| Formula | Symmetry | Case | Method | Remark | Result |
|---|---|---|---|---|---|
| zircon (O4SiZr) | - | interstitial Li atom | r²SCAN | - | Li binding energy (one added atom) -1.20 eV; intercalation voltage for one added Li atom -1.20 V; volume change on inserting one Li atom 8.4 Å^3; net spin moment change of the simulation cell after inserting one lithium atom 0.99 Bohr magnetons |
| N3W2 | Cm | interstitial Li atom | r²SCAN | - | Li binding energy (one added atom) 1.79 eV; intercalation voltage for one added Li atom 1.79 V; volume change on inserting one Li atom 2.5 Å^3; net spin moment change of the simulation cell after inserting one lithium atom 0.00 Bohr magnetons |
| Zr5NbC5 | C2/m | interstitial Li | r²SCAN | - | Li binding energy (one added atom) -3.29 eV; intercalation voltage for one added Li atom -3.29 V; volume change on inserting one Li atom 7.7 Å^3; net spin moment change of the simulation cell after inserting one lithium atom 0.00 Bohr magnetons |
| hexagonal GdInO3 | - | interstitial Li atom | r²SCAN | may include the filling of a band | Li binding energy (one added atom) -0.06 eV; intercalation voltage for one added Li atom -0.06 V |
| wurtzite GaN | P63mc | interstitial Li | r²SCAN | - | Li binding energy (one added atom) -2.22 eV; intercalation voltage for one added Li atom -2.22 V; volume change on inserting one Li atom 10.4 Å^3; net spin moment change of the simulation cell after inserting one lithium atom 0.00 Bohr magnetons |
| IrO3 | R-3c | interstitial Li atom | r²SCAN | - | Li binding energy (one added atom) 3.81 eV; intercalation voltage for one added Li atom 3.81 V; volume change on inserting one Li atom 7.9 Å^3; net spin moment change of the simulation cell after inserting one lithium atom 0.00 Bohr magnetons |
| O6Rh2W | P42/mnm | interstitial Li atom | r²SCAN | - | Li binding energy (one added atom) 1.87 eV; intercalation voltage for one added Li atom 1.87 V; volume change on inserting one Li atom 5.6 Å^3; net spin moment change of the simulation cell after inserting one lithium atom 0.00 Bohr magnetons |
| Sc2SnSb | Cmcm | interstitial Li | r²SCAN | - | Li binding energy (one added atom) -0.21 eV; intercalation voltage for one added Li atom -0.21 V; volume change on inserting one Li atom 10.3 Å^3; net spin moment change of the simulation cell after inserting one lithium atom 0.00 Bohr magnetons |
| Ge4NdNi6 | P-6m2 | interstitial Li atom | r²SCAN | 4f moments left out | Li binding energy (one added atom) -1.91 eV; intercalation voltage for one added Li atom -1.91 V; volume change on inserting one Li atom 9.5 Å^3; net spin moment change of the simulation cell after inserting one lithium atom 0.00 Bohr magnetons |
| Gd3O12Y5 | P1 | interstitial Li atom | r²SCAN | - | Li binding energy (one added atom) -0.95 eV; intercalation voltage for one added Li atom -0.95 V; volume change on inserting one Li atom 5.8 Å^3; net spin moment change of the simulation cell after inserting one lithium atom 1 Bohr magnetons |
| PbZrO3 | Pbam | interstitial Li | r²SCAN | may include the filling of a band | Li binding energy (one added atom) -0.62 eV; intercalation voltage for one added Li atom -0.62 V |